Calculated properties

rev-vdW-DF2 gives the surface reaction CH3CH2OH* → CH2CH2OH* + H* over Ru(0001) at a Me-amd coverage of 3.1 per nm² (1.59 nm² cell, Me-amd: N,N'-dimethylacetamidinate) (remark: this method missed its lab check on clean surfaces' barriers) an E_TS − E_IS, with the adsorbed reactant as initial state of 1.09 eV, an activation energy of the reverse reaction from the separately adsorbed products of 0.60 eV and an E_TS − E(gas-phase reactant) of 0.64 eV.